Computed values

W(110) (clean surface), reaction [C4H7O]* + HfCl4 → Cl* + [C4H7O]HfCl3* at a full inhibitor layer of butanoic acid (bound by nPrCOOH → C4H7O* + O* + ½ H2; 4.0 per nm²), in-plane cell area 1.48 nm², pressure of the gas 10 Pa | transition-state theory on rev-vdW-DF2//r2SCAN+rVV10 (remark: not checked against measurements; with estimated vibrations) | base-10 logarithm of the unimolecular rate constant from the adsorbed state in s⁻¹ at 250 °C: 7.2
a-Si3N4 with an areal density of 4.3 per nm² for NH2 and 4.3 per nm² for NH, reaction hexyne → C6H10* (in which the surface's Si-N bond parts; hexyne = 3-hexyne), in-plane cell area 1.16 nm², pressure of the gas 10 Pa | transition-state theory on ωB97M-V//r2SCAN+rVV10 (remark: r2SCAN+rVV10 missed its lab check on sticking probabilities; its edge-sharing tetrahedra may be unusually reactive; one patch of a glass that a learned potential made; the adsorbed and transition states count from slightly different forms of the surface; the reference surface relaxed to a lower form; the slab has a lower form; the surface rearranged as it relaxed; with estimated vibrations) | base-10 logarithm of the unimolecular rate constant from the adsorbed state in s⁻¹ at 250 °C: -9.4